[DFT-PBEsol] Nb₅Cr (space group Cmmm) (remark: without LO-TO splitting): ω_max(Γ) = 247 cm-1